First-principles data

Within PBEsol, MoSiC$_2$ [P3m1] is found to have a density of states within about 0.4 eV of the Fermi level of 0.400 states/eV per atom. Cu2PBr [P-6m2] (at 4 GPa) was studied in LDA, where its density of states within about 0.4 eV of the Fermi level equals 0.332 states/eV per atom. Co$_3$RuSi$_8$ [R-3m] (P = 7.5 GPa) was studied in r2SCAN, where its density of states within about 0.4 eV of the Fermi level equals 0.304 states/eV per atom. Within PBE, PtCoFe$_2$ [Amm2] (+1.5% uniaxial strain parallel to [001]) is found to have a density of states within about 0.4 eV of the Fermi level of 1.006 states/eV per atom, a spin polarisation near the Fermi level of -53.78 %, a largest spin moment on one atom of 2.851 μB, an energy relative to the unstrained cell of 0.669 meV/atom and a uniaxial stress, positive in tension of 0.831 GPa.